Simulation summary

formula	space group	system	functional	remark	result
amorphous InZnO_x (In/Zn = 1/2)	-	Zn atom (with a share of the trapped electrons; neighbours O at 1.92, 2.03 and 2.09 Å; nearest metal Zn at 2.58 Å; 1.6 Å from the defect) at an O vacancy (charge 0; the missing O was bonded to 3 In and 2 Zn; nearest metals Zn at 1.6 Å, In at 1.9 Å, In at 2.4 Å, Zn at 2.4 Å and In at 2.7 Å)	HSE06 ΔSCF on r²SCAN geometries	not checked against measurements; a learned potential made the glass; includes a lasting rearrangement of the glass	Zn 2p core-level binding energy shift relative to the Zn average in the defect-free film -0.28 eV
beta-Si3N4	P63/m, #176	Va_N–P_Si center, nitrogen site having 3 silicon neighbours, mean distance 1.74 Å, excess of spin-up over spin-down worth 0 μB at charge 0 and 1 μB at charge -1	DD-r²SCAN	one charge is never the lowest (negative U)	generalized coordinate change ΔQ, charge states 0/-1 1.73 amu^½ Å; largest atomic displacement between the 0 and -1 charge states 0.15 Å
rutile TiO2	P42/mnm, #136	Tc_Ti, total magnetic moment 2 μB for q = +1 and 3 μB for q = 0	DD-r²SCAN	depends on the cell's size; such values missed their lab check	Eem^vert (e⁻ capture, initial q = +1) 1.10 eV; vertical photoionization energy for electron emission from charge state 0 2.88 eV
clean Ir(111)	-	surface Ir atom (bonded to 9 Ir, and to C of the adsorbate; 0.2 Å above the adsorbate-free surface's top heavy atom; one of 2 alike) beside reacted GaEt3 (split into C2H5Ga (on Ir) and 2 × C2H5 (on Ir)), adsorbed at a surface density of 0.98 × 10¹⁴ per cm²	r²SCAN on r²SCAN+rVV10 geometries	other products may be lower	atoms-in-molecules (AIM) charge on Ir in the ground state 0.07 e; atoms-in-molecules (AIM) charge on Ir with the core vacancy present and its charge counted -0.11 e
bare GaN(10-10)	-	reaction TiCl4 → TiCl3* + Cl* (dissociative adsorption), cell area 0.99 nm²	r²SCAN+rVV10	other bonds change too; the saddle covers only a later part of the step	zero-point correction to the activation barrier (from the start of the path) -0.01 eV; ZPE correction to the TS energy (relative to separated reactants) 0.00 eV
monoclinic HfO2	-	H_i–Ta_Hf center, charge +1, spin 1/2, about C1 symmetry, nucleus: Hf with 7 O at 2.04 to 2.24 Å, 3.53 Å from the atom with the most spin	DD-PBE0 on HSE06 geometries	hardly checked against measurements for such a metal; this charge is never the stable one; the isotropic part lacks core polarization	¹⁷⁷Hf Fermi contact hyperfine interaction 14.2 MHz; ¹⁷⁷Hf anisotropic hyperfine parameter b (A∥ = a + 2b) -0.48 MHz
elementary step Ni(CO)4* ⟶ Ni(CO)3* + CO* on NiSi2(111) (Si termination) precovered with 5.2 CH3/nm²	-	supercell area of 1.15 nm²	rev-vdW-DF2	this method missed its lab check on clean surfaces' barriers; any barrier to entering the layer is left out	transition-state energy relative to the gas-phase reactant 0.19 eV
4H-SiC	P63mc	P on Si's site next to a vacancy of Si, 4H polytype, charge -1, Cs symmetry	r2SCAN	-	d_min(P–C) at the defect 1.697 Å; net spin magnetic moment 2 μB
SiClN(CH3)2(ads) → N(CH3)2(ads) + SiCl(ads) on HfSi(210) (Si termination, cell axes b < c < a)	-	-	rev-vdW-DF2	-	transition-state N–Si bond length for the bond being broken 2.81 Å; abs(ν_imag) at the TS, rigid slab 80 cm⁻¹; net charge on the adsorbate at the saddle point (Bader partitioning) -0.92 e; zero-point energy contribution to the forward activation barrier -0.07 eV
a-SiO2 with a free-OH surface coverage of 1.4 groups/nm²	-	etch step (*O)3Si(OH) + HF(g) → (*O)2SiF(OH) + *OH (HF breaking the Si-O back bond, with a neighbouring group of the surface as the proton's relay), initial d(Si-O) = 1.62, 1.64, 1.64, 1.66 Å at the reacting Si, 1.64 Å bond broken, cell area 1.45 nm²	r²SCAN+rVV10	one patch of a glass that a learned potential made; one site of one small amorphous model; the surface is metastable, as it has a lower form	zero-point energy term in the adsorption energy of the pre-reaction complex 0.1 eV
H interstitial near where HfO2 meets the (0001) face of GaN	-	3.9 Å into amorphous HfO2 from interface 1, Ga face (0001) of GaN against HfO2, bonded to 1 O at charge +1 and to 3 Hf at charge -1	HSE06	one site in one model; shallow levels aren't counted; includes a wider rearrangement of the stack	charge state stable throughout the band gap of GaN 1 e
(0001)-oriented hexagonal La2O3 with a hydroxylated surface carrying 10.0 OH sites per nm²	-	surface O atom (bonded to 3 La, and to Si of the adsorbate; 0.2 Å below the adsorbate-free surface's top heavy atom) beside the adsorbed product of the step O-H* + Si2Cl6 → O-Si(SiCl3)Cl2* + HCl (SiCl3 = trichlorosilyl), adsorbed at a surface density of 0.83 × 10¹⁴ per cm²	r²SCAN ΔSCF on r²SCAN+rVV10 geometries	its lab check passed, but had no case like this; one of several forms of this termination; the surface is metastable, as it has a lower form; the substrate's O line converged slowly; the product may have lower forms	initial-state part of BE(O 1s) − BE(substrate O 1s) 1.05 eV
In-Ga-Zn oxide (amorphous, 2:1:2 metal atomic ratio)	-	In atom (bonded to 6 O at 2.14 to 2.41 Å), pristine, quenched model 6	LAK on r²SCAN geometries	such values missed their lab check, which had only other elements; a learned potential made the glass	nuclear quadrupole interaction constant C_Q(¹¹⁵In) -140 MHz
second intermediate in the aqueous cleavage of the Si-N bond of Si(NH2)3-NH2 (a cluster model of silicon nitride) by water	-	4 further explicit waters, in pure water, associative path; at this point: adduct	B3LYP-D4/C-PCM	-	r(Si–N_leaving) 2.082 Å; internuclear separation R(Si–O) of the new bond 1.752 Å; ∠(new bond, bond to LG) 176 °
tetragonal HfSiO4	I41/amd, #141	N_O–N_O center, charge -1, spin 1/2, about C1 symmetry, nucleus: O with 1 Si at 1.63 Å and 2 Hf at 2.12 to 2.25 Å, 2.81 Å from the atom with the most spin	HSE06	this charge is never the stable one	¹⁷O principal hyperfine coupling constant (smallest in magnitude) -0.66 MHz; ¹⁷O HFC principal value Aii (second largest in magnitude) -0.78 MHz; principal component of A(¹⁷O) with the largest absolute value -9.11 MHz; core-polarisation term of the isotropic ¹⁷O HFCC 2.05 MHz
Si0.5Ge0.5(100)-(2×1):F (one F per dimer atom)	-	etch step (*Ge)(*Si)(*SiF)GeF + F2(g) → (*Ge)(*SiF)GeF2 + *SiF (F2 breaking the Ge-Si back bond), at the reacting Ge, whose initial neighbours F, Si, Si and Ge sit at 1.75, 2.40, 2.47 and 2.44 Å, with cleavage of the 2.40 Å bond, lateral cell area 1.22 nm²	r²SCAN+rVV10	not checked against measurements; one random arrangement of the alloy	product energy relative to the separated reactants -6.46 eV
first intermediate in the cleavage of the Ge–Si bond of the SiGe cluster model Ge(SiH3)(OH)2-SiH3 by OH⁻ in water	-	1 further explicit water, etchant at 1 mol/L, associative path; at this point: adduct	B3LYP-D4/C-PCM	-	r(Ge–Si_leaving) 2.398 Å
bare NiAl(110) surface	-	ordered monolayer of the alcohol C18H38O (R-OH → RO* + ½ H2, R = octadecyl), molecules packed at 3.46 per nm², 2 to a cell	rev-vdW-DF2	this kind of calculation missed its lab check; such changes were mostly too negative	ΔΦ -1.77 eV
solid Pb(C9H16NS2)2 (C9H16NS2 has SMILES CCN(C(=S)[S-])C1CCCCC1)	-	molecular crystal, space group P-1, 2 formula units per primitive cell	r²SCAN-D4//rev-vdW-DF2	the same calculation in rev-vdW-DF2 missed its lab check on differences between like compounds	static sublimation energy without vibrational contributions 177.4 kJ mol⁻¹; sublimation enthalpy ΔH_sub at 298 K 175.1 kJ mol⁻¹; D4 vdW part of the vibrationless sublimation energy 106.4 kJ mol⁻¹
polar orthorhombic (Pca21) HfO2 with Sc on 6.25% of the cation sites and Mo on 3.12% of the cation sites	-	stress-free, one quasi-random Hf29Sc2MoO64 cell, uniform polarization reversal through the tetragonal structure	r²SCAN+rVV10	-	mean anion–cation relative displacement 0.569 Å; effective charge of an anion over its travel -1.95 e
the reaction MoOCl4* → MoOCl3* + Cl* on Mo(321) precovered with 7.2 Cl per nm²	-	1.11 nm² cell	optB88-vdW//rev-vdW-DF2	the same calculation in rev-vdW-DF2 missed its lab check on clean surfaces' barriers; the saddle has no imaginary mode on a rigid slab; the layer rearranges into a higher form than its reference, and a lower one may exist; any barrier to entering the layer is left out	transition-state energy relative to the gas-phase reactant -2.44 eV
polar orthorhombic (Pca21) ZrO2 with Mg on 6.25% of the cation sites and compensating vacancies on 3.12% of the O sites	-	(001) film at 0% biaxial strain, one quasi-random Zr30Mg2O62 cell, uniform polarization reversal through the tetragonal structure	PBEsol	not checked against measurements; the polar phase is strongly distorted	energy difference between the reversed and initial states at fixed dopant positions 1.2 meV per formula unit; spontaneous polarization Ps (half the switched charge along c) 44.5 μC/cm²
aqueous GeF3-OGe(OH)3 + HF + H3O⁺ reaction (Ge–O cleavage, GeO2 cluster model)	-	3 additional explicit water molecules, 1 M preassociated etchant, associative pathway	r²SCAN-D4/SMD//B3LYP-D4	this method missed its lab check	Gibbs free energy of the reactant complex relative to the separated reactants at 25 °C 22.9 kJ mol⁻¹
Ge(100)-(2×1) slab with one OH at the same end of every dimer in a row and one H at the opposite end	-	surface O atom (bonded to Ge, and to Ti of the adsorbate; level with the adsorbate-free surface's top heavy atom) beside the adsorbed product of the step O-H* + Ti(NMe2)4 → O-Ti(NMe2)3* + HNMe2, adsorbed at a surface density of 0.78 × 10¹⁴ per cm²	HSE06 ΔSCF on r²SCAN+rVV10 geometries	its lab check passed, but had no case like this; the product may have lower forms	O 1s core-level binding energy (CLBE, from the surface's pre-adsorption vacuum level, aligned to one measured peak) 534.75 eV
luzonite Ga0.75Al0.25As	-	Pd_Ga, ordered alloy, at the chemical-potential limit that minimizes the defect formation energy, μ_Pd = -0.75 eV and μ_Ga = -0.76 eV referenced to the elements	r²SCAN with HSE06 band edges	not checked against measurements	formation energy in the +1 charge state with the Fermi level at the valence band maximum 1.86 eV; formation energy in the 0 charge state with the Fermi level at the valence band maximum 2.19 eV; formation energy in the -1 charge state with the Fermi level at the valence band maximum 2.88 eV; formation energy in the -2 charge state with the Fermi level at the valence band maximum 4.06 eV; formation energy in the -3 charge state with the Fermi level at the valence band maximum 5.88 eV; formation energy ΔEf with the Fermi level at the center of the bandgap 2.05 eV
bare TiN(100) surface	-	Ni atom (in C5H5Ni; bonded to 5 C, and to N of the surface) of reacted NiCp2 (split into C5H5Ni (on N) and C5H5 (on Ti)), adsorbed at a surface density of 0.86 × 10¹⁴ per cm²	r²SCAN ΔSCF on r²SCAN+rVV10 geometries	its lab check passed, but had no case like this; its calibration, in a metal, may not carry over; other products may be lower; less sure for a transition metal in a compound	Ni 2p3/2 BE (vs. EF, one-point calibration to experiment) 852.70 eV
water-solvated [Mn(H3SiO4)2(H2O)4] complex	-	octahedral, sextet, ligand bound by 2 O, protonated at O ×6; ligand, in any protonation state: silicate	ωB97M-V/SMD//B3LYP-D4 with no outer waters	-	minimum Mn–O(ligand) Wiberg bond order 0.21; greatest Mn–O bond order (Wiberg) to the ligand 0.25; Mn–Ow Wiberg bond index (min) 0.10; maximum Mn–OH₂ Wiberg bond index 0.14
amorphous HfO2 on amorphous Al2O3	-	Hf atom (bonded to 5 O at 1.97 to 2.11 Å; 6.0 Å from the defect's centre; 0.8 Å into the amorphous HfO2 from the interface) at interstitial H (charge +1; 1.9 Å into the amorphous Al2O3 from the interface) in a stack	HSE06 ΔSCF	atoms' shifts narrowly missed their lab check; one small model of the interface; the frozen core made Hf's shifts 21% too large in test molecules	Hf 4f BE shift (reference: mean peak position inside the amorphous HfO2, defect absent) 0.20 eV
low-density amorphous InGaZnO4 (5.24 g/cm³)	-	metal with the most spin at an O vacancy holding one H (charge 0; with one electron trapped on metals)	r2SCAN	not checked against measurements; a learned potential made the glass; this method's Ga and In couplings were 30 to 70% too small in two measured radicals; the isotropic part lacks core polarization; such forms are almost never the stable ones; some sites may ionize in a larger cell; some sites aren't minima in HSE06; some sites have a separate and much higher structure than the next lower charge's	mean isotropic hyperfine constant a_iso for ⁶⁹Ga over 12 sites where that is Ga 1800 MHz; minimum Fermi contact coupling A_iso of ⁶⁹Ga over the 12 sites where that is Ga 832 MHz; maximum Fermi contact coupling A_iso of ⁶⁹Ga over the 12 sites where that is Ga 3969 MHz; scatter (1σ) of the isotropic ⁶⁹Ga hyperfine coupling over 12 sites where that is Ga 997 MHz
RhAl	Pm-3m	Br trapped at a vacancy of Al, Br next to 8 Rh and 6 Al	PBEsol on rescaled r²SCAN geometries	not checked against measurements; the small cell strains the interstitial, raising its energy	Eb of interstitial Br to the vacancy (no ZPE, Eb > 0 for attraction) 5.99 eV; Br–vacancy binding energy (relative to interstitial Br, positive for attraction, with r2SCAN ZPE correction) 6.01 eV
amorphous InZnO_x (In/Zn = 1/3)	-	random atom, undefected	HSE06 ΔSCF on r²SCAN geometries	not checked against measurements; a learned potential made the glass	avg. ΔBE(Zn 2p) (10 sites bonded to 4 O, vs. mean Zn BE of the defect-free film) -0.04 eV; avg. ΔBE(Zn 2p) (4 sites bonded to 5 O, vs. mean Zn BE of the defect-free film) 0.01 eV
initially bare rutile SnO2(110), after adsorbing 4.7 HBr per nm²	-	1.29 nm² cell	r²SCAN+rVV10	from a provisional projection; sensitive to the slab's thickness	ICOHP_avg,before of retained O–Sn back bonds for surface O that ends up bonded to 1 added H -6.07 eV; ⟨ICOHP⟩ of intact O–Sn backbonds, after modification, surface O with 1 added H -4.19 eV